Formula; System; Theory; Result
Ni2In3; (0001) film, about 11 Å thick, with Al for the outermost In; PBEsol; "mean distance to the nearest neighbour 2.511 Å; height between the outermost atoms 8.403 Å; distance from a replaced site to the nearest atom of the rest of the film 2.380 Å"
CdTiBr₆; two-dimensional crystal; PBEsol; "mean distance to the nearest neighbour 2.537 Å; height between the outermost atoms 2.976 Å; lattice constant a 6.726 Å; mean distance from Br to its 2 nearest neighbours 2.627 Å"